Boltzmann equation in r2SCAN+U predicts that Cu11 Mn13 O32 (space group C2/m) (remark: without scattering by electrons or spins) has an average lattice thermal conductivity at 300 K for a grain size of 50 nm (r2SCAN+U) of 3.0 W/(m·K).